Calculated properties

InAl₃P₄ in I-42m by RPA@r2SCAN → heat of formation -0.69 eV per atom